AgSnBi (space group I4mm, #107), (100) slab, 5.0 Å film / HISS (remark: doubtful: it includes the strain energy of another functional's geometry) / surface energy γ 0.44 J m⁻²
Mg2Si (space group Pnma), (001) surface, 8.0 Å film / HSE (remark: doubtful: it includes the strain energy of another functional's geometry) / surface energy γ 0.77 J m⁻²